| crystal | symmetry | theory | result |
|---|---|---|---|
| Ag4Zn | P213 | r²SCAN | r²SCAN fraction of the positive part of CTE(300 K) compensated by modes with γi < 0 0.00 %; mean linear thermal expansion coefficient at room temperature within the full quasi-harmonic approximation (r2SCAN) 25.2 ppm/°C; absolute deviation of the average CLTE at room temperature from 21 × 10⁻⁶/K, calculated with r²SCAN 0.1 ppm/°C |
| Pt2HfO6 | Pmn21 | r²SCAN | r²SCAN fraction of the positive part of CTE(300 K) compensated by modes with γi < 0 14 %; mean linear thermal expansion coefficient at room temperature within the full quasi-harmonic approximation (r2SCAN) 3.7 ppm/°C |